First-principles data

## Pt6SnTe2 (I4mm)
r²SCAN results
platinum 5d occupation number per atom: 9.0
normalized first moment of the occupied Pt 5d projected density of states about EF: -3.59 eV
tin 5s occupation number per atom: 1.4
normalized first moment of the occupied Sn 5s projected density of states about EF: -8.78 eV
tin 5p occupation number per atom: 2.5
normalized first moment of the occupied Sn 5p projected density of states about EF: -5.46 eV

## Ca4DyO(BO3)3 (Cm)
r²SCAN results
C44: 28.4 GPa
C55: 46.9 GPa
C66: 55.5 GPa
C15: 5.2 GPa
C25: 0.7 GPa
C35: 4.5 GPa